Calculated properties

[PW91] ordered Cd0.5Hg0.5S (11-20) surface in P3m1, film 6.2 angstroms in thickness: electron affinity (EA) = 4.23 eV
[DFT (LDA)] Ga3AsSb2 (010) surface in Imm2, film 6.4 angstroms in thickness: electron affinity (EA) = 4.96 eV
[DFT-r2SCAN] titanium(IV) oxide, film, in (001) orientation,, ~9 Å thick: electron affinity (EA) = 3.88 eV
[DFT-PBEsol] YSc3InN5 (010) surface in Imm2, film 4.6 angstroms in thickness: electron affinity (EA) = 2.76 eV
[PBE+D3(BJ)] Bi2Te2S in R-3m, sheet, 3 layers: electron affinity (EA) = 4.58 eV
[optB88-vdW] beta-divanadium pentoxide, freestanding sheet, 1 monolayer: electron affinity (EA) = 7.52 eV [observed: V2O5 (Pmmn): electron affinity = 6.46 eV]
[DFT-PBEsol] ordered Sn0.5Ge0.5O2 (100) surface in Cmmm, film 12.9 angstroms in thickness: electron affinity (EA) = 7.20 eV
[DFT-r2SCAN] AlBN2 (11-20) surface in R3m, film 4.3 angstroms in thickness: electron affinity (EA) = 3.35 eV
[DFT-r2SCAN] RuCoNiCu in I-4m2, (100) surface, 3.6 Å film: electron affinity (EA) = 4.73 eV
[RPBE] α-quartz silicon(IV) oxide (0001) surface, film 9.1 angstroms in thickness: electron affinity (EA) = 4.40 eV [observed: SiO2 (amorphous): electron affinity = 0.9 eV (298 K)]
[PBE+D3(BJ)] Hf3S5Se in Cm, freestanding sheet, 1 monolayer: electron affinity (EA) = 5.10 eV
[rSCAN] GeBi2Te4 in R3m, freestanding sheet, number of layers: 2 (remark: doubtful): electron affinity (EA) = 5.43 eV